DFT results

The band of the antisymmetric N-C stretch of CH3 bonded to N (the higher in wavenumber of 2 such; one mode per cell) at the reacting site after the step O-H* + SiMe2(NMe2)2 → O-SiMe(NMe2)2* + CH4 on amorphous SiO2 with a surface OH density of 4.1 nm⁻² (slab model with a cell area of 1.5 nm²) was studied in r2SCAN+rVV10 (remark: such values missed their lab check in r2SCAN+rVV10; one small patch, and a learned potential made the glass; the product may have lower forms), where its vibrational frequency in the harmonic approximation equals 1200 cm^-1.